Calculated properties

Calculations on CaZnSeS (P3m1) with r2SCAN meta-GGA yield a calculated density of 3.34 g/cm³, a ΔE vs. competing phases of 219 meV per atom and a cohesive energy per atom of 3.70 eV per atom. Calculations on a Hf2ZrN4(100) slab (Pnma) with r2SCAN+rVV10 yield a γ_surf of 2.00 J/m^2. With BSE on r2SCAN, we obtain for Zn3Sb2O8 (P21/c) an O K-edge XLD of 4.82 Mb and a BSE depth of the lowest-energy O K-edge XAS peak below the CBM of 0.6 eV. Calculations on a Sc2SiTe(101) slab (I41/amd) with r2SCAN meta-GGA yield a work function φ of 4.12 eV. With derived from HSE06, and from the Bethe-Salpeter equation (on r2SCAN's bands, from G0W0's gap), with any spin-orbit correction, we obtain for B1 SrO an E_opt (lowest bright exciton, with any SOC correction) of 5.18 eV. Calculations on columbite MnNb2O6 with r2SCAN+U yield an E_form of -2.86 eV per atom. With HSE06+D3, we obtain for InTe (R3m) an E_form of -0.37 eV per atom. When InTe (I4/mcm) is measured, the formation enthalpy is -17.2 kcal/mol (298 K). Calculations on a Sr2La2O5(110) slab (Cmce) with r2SCAN meta-GGA yield a valence band maximum below the vacuum level of 4.42 eV. With an optimally tuned hybrid (PBE-based, with a spin-orbit correction), we obtain for Cs5Ga3Se7 (C2/m) a calculated difference between the minimum direct gap and the fundamental gap with the optimally tuned hybrid functional of 0.00 eV. Calculations on NiV11O18 (P1) with r2SCAN meta-GGA yield a calculated density of 5.06 g/cm³, a ΔE vs. competing phases of 24 meV per atom, a cohesive energy per atom of 6.13 eV per atom and a D(EF) of 0.31 per eV per atom. With r2SCAN meta-GGA, we obtain for Li6TlPb3 (P21/m) a current spin polarization P (majority minus minority) of 0.00 %, a lowest Drude plasma frequency in any crystal direction of 3.12 eV, an intraband plasma frequency maximised over crystal directions of 3.94 eV, an electron mean free path–resistivity product λρ_0 of 27.4 10⁻¹⁶ Ω m², a resistivity times electron mean free path along the axis where the product is smallest of 22.3 10⁻¹⁶ Ω m² and a ρλ along the worst axis of 34.5 10⁻¹⁶ Ω m². With r2SCAN meta-GGA, we obtain for Y2MgAg3 (P-3m1) a ρ(300 K) for 8 nm × 8 nm wire (r2SCAN, SOC-corrected where applicable) of 70.6 micro-ohm cm, a Drude relaxation time at 300 K (r2SCAN, with any spin-orbit correction) of 7.1 fs, a phonon-limited resistivity at 77 K from the Ziman formula (r2SCAN, including any spin-orbit correction) of 12.31 micro-ohm cm, a r2SCAN plasma energy including any spin-orbit correction of 3.51 eV, a temperature coefficient of resistivity (TCR) due to electron-phonon scattering at 300 K of 0.342 % per K and a r2SCAN electrical resistivity anisotropy ratio (max/min, including any SOC correction) of 1.19. With r2SCAN meta-GGA, we obtain for Ag2AlBS4 (I-4) a total magnetic moment per atom of 0.00 μB/atom. Calculations on Ag2O3 (Fdd2) with r2SCANh yield a total magnetic moment per atom of 0.00 μB/atom. With HSE06, on the structure from r2SCAN, we obtain for Gd2O3 (Ia-3) an ε∞ (HSE06) of 3.74. When it is measured, the electronic permittivity is 4.4 (square of refractive index). With r2SCAN+rVV10, we obtain for Sr2Pd2Ge (Fdd2) an E_form of -0.75 eV per atom.